CuSbS2 [C2/c], (001) surface, 8.0 Å film
functional: HSE06
remark: doubtful: it includes the strain energy of another functional's geometry
surface energy σ: 0.00 J/m2

SrIn5 (1 0 0) [Cmmm], 7.0 Å thick layer
functional: r²SCAN
remark: doubtful
D(E) averaged from about 0.2 eV below to about 0.2 eV above EF: 0.440 states/eV per atom

ScHfCuGa [F-43m], neutral vacancy on the Hf sublattice, relative to the pure elements, supercell of 32 atoms
functional: PET-OMat-S (machine-learned potential)
defect formation enthalpy ΔHf: 1.39 eV

Ta2WSi2 [P4/mbm], neutral vacancy on the W sublattice, 30-atom supercell
functional: HSE12s
D(E) averaged from about 0.4 eV below to about 0.4 eV above EF: 0.429 states/eV per atom

SrAuZnSi2 [I-4m2], neutral vacancy on the Sr sublattice, 25-atom supercell
functional: r²SCAN+SOC
D(E) averaged from about 0.4 eV below to about 0.4 eV above EF: 0.276 states/eV per atom

NiAs-type PdTe
functional: PBEsol
D(E) averaged from about 0.4 eV below to about 0.4 eV above EF: 0.490 states/eV per atom

Y2ZrP3 [I4/mmm], neutral native Zr interstitial, 30-atom supercell
functional: r²SCAN
maximum host-atom displacement: 1.219 angstrom

Sr6Pt2Pd (10-10) [P-31m], 12.7 Å thick layer
functional: MACE-MPA-0 (machine-learned potential)
surface energy σ: 0.53 J/m2

La5Ru3Ga2 [I2_13]
functional: optB88-vdW
calculated HOMO-LUMO energy gap ΔEHL: 0.000 eV

TaNb4Cu4Si4 [I4/m], substitutional Ag on the Cu site, 1 out of 8
functional: r²SCAN
lattice parameter a: 10.22 angstrom
c: 3.612 angstrom
average distance from the impurity site to the 12 nearest atoms: 2.715 angstrom
relative change in volume per atom: 1.681 %

Rb2PuO2Br4 [C2/m]
functional: PBEsol
net magnetic moment μ: 0.22 μB per atom

ilmenite MgTiO3
functional: PBEsol+DMFT
calculated Eg: 4.91 eV
experiment: band gap = 3.7 eV (geikielite)

AgBGeO4 [I-4], substitutional Be on the B site, 1 out of 4
functional: HSE06
calculated maximum bandgap in the neighbourhood of the Fermi energy: 2.989 eV
calculated HOMO-LUMO energy gap ΔEHL: 0.000 eV
M_tot per cell: 1 μB
maximum spin magnetic moment on a single atom: 0.136 μB

CaRhSi [P4/nmm], (101) surface, 14.0 Å film
functional: HSE06
calculated Eg: 0.00 eV

La2Ir2Al2Ga [C2/m]
functional: PET-OMAD-S (machine-learned potential)
transverse elastic wave velocity in the polycrystal: 1.879 km s⁻¹
θD^el: 230.6 K

L12 Ni3Fe [Pm-3m], Al substituting for Ni, 1 in 24
functional: PBEsol
substitution energy: -0.72 eV

Mg2Ir3Zn6, thin film exposing the (100) face, thickness: approx. 9 Å, indexing: ordered cell, substitution: In for outermost Mg
functional: PBEsol
vacuum work function: 4.30 eV

SnGa4S7 [Pc], substitutional P on the S site (site 4 of 7), 1 out of 14
functional: HSE06
remark: doubtful: it includes the strain energy of another functional's geometry
substitution energy: 2.29 eV

UAu2Al2 [Cmme], neutral Al on the U site, relative to the pure elements, supercell of 30 atoms
functional: PBEsol+D4
remark: not the ground state; doubtful: it includes the strain energy of another functional's geometry
defect formation enthalpy ΔHf: 1.09 eV

Tl2SeI4 [I4/mmm], neutral vacancy on the Tl sublattice, 28-atom supercell
functional: r²SCAN
average outward relaxation of the first-neighbor shell around the defect: 0.018 angstrom
maximum host-atom displacement: 0.079 angstrom

RhCoNi4Al6 [Pmm2], Au substituting for Ni (site 4 of 4), 1 in 8
functional: HSE06
remark: doubtful
substitution energy: 1.18 eV

Mn4Co3Ni [I4/mmm], (100) surface, 8.0 Å film
functional: PBEsol
D(E) averaged from about 0.2 eV below to about 0.2 eV above EF: 1.203 states/eV per atom
near-EF spin polarization: 29.53 %
maximum spin magnetic moment on a single atom: 3.388 μB

Hf3AuN [Pm-3m]
functional: r²SCAN
incompressibility: 186 GPa

SrZn11 [I4_1/amd], substitutional Cd on the Zn site (site 1 of 3), 1 out of 22
functional: PBEsol
D(E) averaged from about 0.4 eV below to about 0.4 eV above EF: 0.195 states/eV per atom